Computed values

crystal, case, functional, remark, "core-level C 1s binding energy (from the vacuum level of the adsorbate-free surface, calibrated to one measured line) [eV]"
α-cristobalite SiO2(101) with a surface OCH3 density of 4.9 nm⁻², "surface C atom (bonded to 3 H, and to C of the adsorbate; 0.4 Å above the adsorbate-free surface's top heavy atom) beside reacted AlMe2Cl (split into CH3AlCl (on O) and C2H6 (with CH3 from the slab, with no bond to the surface)), 0.61 nm⁻² coverage", PBEsol ΔSCF on r2SCAN+rVV10 geometries, "its lab check passed, but had no case like this; other products may be lower", 288.70
bare (0001) β-Si3N4, "C atom (bonded to 3 H and N; C-N 1.49 Å) of intact adsorbed Hf(NEtMe)4, 0.67 nm⁻² coverage", HSE06 ΔSCF on r2SCAN+rVV10 geometries, "its lab check passed, but had no case like this; the surface is metastable, as it has a lower form; partly dissociated, with a bond stretched by over 18%", 290.43
monoclinic HfO2(-111) fluorinated to 18.3 F atoms/nm², "C atom (bonded to 2 H, C and Al; one of 2 alike) of intact adsorbed AlEt3, 0.76 nm⁻² coverage", r2SCAN ΔSCF on r2SCAN+rVV10 geometries, "its lab check passed, but had no case like this; the surface is metastable, as it has a lower form; partly dissociated, with a bond stretched by over 18%; a bond of the surface opens", 289.50